a-In–Ga–Zn–O with cation ratio In:Ga:Zn = 1:3:6, O atom (bonded to 1 In, 1 Ga and 1 Zn at 1.80 to 2.02 Å), pristine structure from quench run 3 / DFT (r2SCAN) (remark: such values missed their lab check; a learned potential made the glass) / quadrupole coupling C_Q of ¹⁷O: 4.17 MHz / field-gradient asymmetry η: 0.33
gas-phase reaction Zr(CH3)2Cp2 → Zr(CH2)Cp2 + CH4 / PBE0-D3(BJ) (remark: the same calculation in ωB97M-V missed its lab check on main-group barriers) / activation enthalpy at 298 K (one step): 152.6 kJ/mol / activation entropy at 298 K and 1 bar (one step): -17 J/(mol K)
Ge (space group Fd-3m), recoiling Ge atom, bonded to 4 Ge, 144-atom cell at 0 K, kicked along [-1 0.19 0], 47° from pointing at a bonded neighbour, on a line that passes 1.5 Å from the Ge atom 4.5 Å ahead / r2SCAN molecular dynamics (remark: not checked against measurements; from the kinematics of one head-on collision with a free atom) / minimum H ion energy to give the threshold recoil (for any lasting damage): 365 eV / minimum He ion energy to give the threshold recoil (for any lasting damage): 99.5 eV / minimum B ion energy to give the threshold recoil (for any lasting damage): 43.7 eV / minimum F ion energy to give the threshold recoil (for any lasting damage): 30.0 eV / minimum Ar ion energy to give the threshold recoil (for any lasting damage): 21.5 eV / minimum As ion energy to give the threshold recoil (for any lasting damage): 19.7 eV
Ti(OH)4(H2O)2 + C4H6O4 = Ti(C4H5O4)(OH)3(H2O) + 2 H2O (aqueous), ligand, in any protonation state: succinate / r2SCAN-D4/SMD//B3LYP-D4 with no outer waters (remark: not checked against measurements, and ωB97M-V/SMD's mean absolute error on binding constants is 8.1 log units) / log10 of the equilibrium constant at 25 °C: 5.9
perovskite SrTiO3 with 4 Ba for Sr in 8 formula units, one quasi-random cell, (111) film at +2% biaxial strain, space group Cc, pseudocubic axes a ≤ b ≤ c, single domain at 0 K and fixed strain / DFT-PBEsol (remark: the same calculation in r2SCAN+rVV10 missed its lab check; for one orientation of the dopants; the cell is polar, so this may be a frozen ferroelectric's response; omits the quantum motion that keeps real SrTiO3 non-polar) / lowest principal static permittivity: 35.6 / middle principal static permittivity: 60.6 / highest principal static permittivity: 88.9
amorphous SiO2 with 4.1×10¹⁴ OH/cm², reaction O-H* + Hf(MeCp)2Me(OMe) → O-Hf(MeCp)2Me* + MeOH (Hf(MeCp)2Me(OMe) = methoxo(methyl)bis(methylcyclopentadienyl)hafnium) at a full inhibitor layer of butylphosphonic acid (bound by BuPO3H2 + OH* → PC4H10O3* + H2O; 3.4 per nm²), 1.45 nm² surface unit cell / ωB97M-V//r2SCAN+rVV10 (remark: not checked against measurements; a spectator ligand has slipped on or left its metal; one patch of a glass that a learned potential made; the slab has a lower form) / reaction energy (from the separated reactants to the adsorbed products): 1.95 eV
Si-terminated IrSi(011) slab (axes b < a < c) carrying adsorbed IrF6 / RPBE//rev-vdW-DF2 (remark: the same calculation in rev-vdW-DF2 missed its lab check on binding energies) / harmonic free energy of adsorption at 10 Pa (200 °C): -2.21 eV / harmonic free energy of adsorption at 10 Pa (300 °C): -1.97 eV / harmonic free energy of adsorption at 10 Pa (400 °C): -1.73 eV
4H-silicon carbide (space group P63mc, hexagonal), defect pair of H at an interstitial site and P at the C position (H_i–P_C), 4H structure, charge state 0, at the carbon site coordinated by 4 silicon atoms at 1.89 Å / DFT (r2SCAN) / Bader charge of C (mean over 3 atoms 3.6 Å from the defect's centre): -2.71 e / Bader charge of Si (one atom 4.3 Å from the defect's centre): 2.73 e / Bader charge of C (mean over 2 atoms 4.7 Å from the defect's centre): -2.74 e / Bader charge of C (one atom 4.9 Å from the defect's centre): -2.73 e / Bader charge of Si (one atom 5.3 Å from the defect's centre): 2.74 e
reaction AlH(CH3)2F* + RhF5* → Rh(CH3)F5* + AlH(CH3)F* on the Al/Rh-terminated RhAl(110) surface / harmonic transition-state theory on r2SCAN+rVV10//rev-vdW-DF2 (remark: the same calculation in rev-vdW-DF2 missed its lab check on barriers; a pose with a barely broken bond is lower; only an estimate, as no saddle converged) / log10 of the forward rate constant in s⁻¹ (200 °C, per site at unit coverages): 2.5 / log10 of the forward rate constant in s⁻¹ (300 °C, per site at unit coverages): 4.2 / log10 of the forward rate constant in s⁻¹ (400 °C, per site at unit coverages): 5.4
amorphous Hf2Si2O5N2, reaction Hf-N + NH3 → Hf-NH2 + H-N of one molecule with one Hf-N bond, at one 2.06 Å bond picked for a low transition state, with the attacked Hf bonded to 3 O and 2 N, and the leaving N to 4 Hf at angles of 94°, 103° and 136° to the bond, at the transition state / r2SCAN+rVV10 (remark: a learned potential made the glass; other bonds change too; the attacked bond doesn't fully break) / Bader charge of the attacked Hf: 2.55 e / Bader charge of the leaving N: -1.66 e / Bader charge of the molecule's N: -1.41 e / Bader charge of the transferred H: 0.38 e
acac* + NH3* → Hacac* + NH2* on Mo(111), Hacac: acetylacetone (enol), acac: acetylacetonate / optB88-vdW//rev-vdW-DF2 (remark: not checked against measurements) / reaction energy (each species adsorbed separately): 0.40 eV
interstitial O in non-crystalline In-Zn oxide of metal ratio In:Zn = 2:1, where, in charge state 0, a peroxide bond joins an O lying 2.07 and 2.37 Å from two In atoms to an O lying 2.02 Å from Zn and 2.26 and 2.28 Å from two In atoms / HISS (remark: a learned potential made the glass; not checked against measurements, and a related check on crystals missed; one site in one model; includes a lasting rearrangement of the glass) / transition level below conduction band (0/-2): 1.17 eV / transition level above valence band (0/-2): 1.58 eV